Computed values

## monoclinic HfO2 in P21/c, S-Nb pair (S_O–Nb_Hf), charge 0, spin 1/2, on the O site with 3 Hf at a mean 2.08 Å, about C1 symmetry, nucleus: Hf with 6 O at 2.04 to 2.34 Å and 1 S at 2.38 Å, 4.41 Å from the atom with the most spin
HSE06 results
remark: hardly checked against measurements for such a metal; the isotropic part lacks core polarization
principal ¹⁷⁷Hf hyperfine value (smallest in size): 18.7 MHz
principal ¹⁷⁷Hf hyperfine value (middle in size): 19.0 MHz
principal ¹⁷⁷Hf hyperfine value (largest in size): 22.6 MHz

## HfZrO4 in Pc, Al on Zr's site next to La on Hf's site, polar orthorhombic phase, Hf and Zr in alternate (001) planes, charge -1, spin 1/2, about C1 symmetry, nucleus: Hf with 7 O at 2.05 to 2.27 Å, 2.11 Å from the atom with the most spin
HSE06 results
remark: this charge is never the stable one; the isotropic part lacks core polarization
principal ¹⁷⁷Hf hyperfine value (smallest in size): -22.8 MHz
principal ¹⁷⁷Hf hyperfine value (middle in size): -23.7 MHz
principal ¹⁷⁷Hf hyperfine value (largest in size): -24.6 MHz